formula & system & method & remark & result \\
\hline
shorted FeCAP made of (001)-oriented Pca21 ZrO$_{2}$ and (111)-oriented, titanium-terminated TiN electrodes & 8 cation planes thick, rock-salt TiN strained to fit the film, abrupt single-domain model, polarization counted from cubic fluorite, with 1/2 N added for each outermost cation at its top interface, polarized toward the top interface, at the interface that the polarization points toward & r2SCAN+rVV10 & not checked against measurements; the film reconstructed here & areal density of contacts from the film's O to the electrode's Ti 22.5 per nm²; shortest length of contacts from the film's O to the electrode's Ti 2.06 Å; mean length of contacts from the film's O to the electrode's Ti 2.15 Å; areal density of contacts from the film's N to the electrode's Ti 11.3 per nm²; shortest length of contacts from the film's N to the electrode's Ti 2.08 Å; mean length of contacts from the film's N to the electrode's Ti 2.15 Å \\
(100)-oriented tetragonal Hf$_{0.5}$Zr$_{0.5}$O$_{2}$ film (P42/nmc) sandwiched between short-circuited nitrogen-terminated TiN(111) electrodes & 8 cation planes thick, ordered alloy, clamped to the polar phase's lattice, pseudocubic indices, fourfold axis in the plane along the polar phase's long axis, rock-salt TiN strained to fit the film, abrupt single-domain model, at the wider of its two interfaces & r2SCAN+rVV10 & not checked against measurements; the film didn't stay uniform, so its phase and any polarization are only the starting ones; an electrode reconstructed; the film reconstructed here & areal density of contacts from the film's O to the electrode's Ti 3.8 per nm²; shortest length of contacts from the film's O to the electrode's Ti 1.88 Å; mean length of contacts from the film's O to the electrode's Ti 1.89 Å; areal density of contacts from the film's Hf to the electrode's N 3.8 per nm²; shortest length of contacts from the film's Hf to the electrode's N 2.03 Å; mean length of contacts from the film's Hf to the electrode's N 2.17 Å \\